(101)-oriented α-cristobalite SiO2 with a single-silanol surface concentration of 4.9 × 10¹⁴ cm⁻², C atom (in C16H41N4Nb; bonded to 2 H, N and C; C-N 1.50 Å, C-C 1.51 Å) of reacted Nb(NtBu)(NEt2)3 (turned into C16H41N4Nb (with H2 from the slab, on O)), coverage 0.61 per nm² by r²SCAN ΔSCF on r²SCAN+rVV10 geometries (remark: not checked against measurements; other products may be lower) → core-level C 1s binding-energy shift (relative to C bonded to 2 H, N and C in gaseous Nb(NtBu)(NEt2)3, a mean over 6 such atoms) 0.03 eV, initial-state part of the C 1s shift (relative to C bonded to 2 H, N and C in gaseous Nb(NtBu)(NEt2)3, a mean over 6 such atoms) 0.68 eV, final-state (screening) part of the C 1s shift (relative to C bonded to 2 H, N and C in gaseous Nb(NtBu)(NEt2)3, a mean over 6 such atoms) -0.65 eV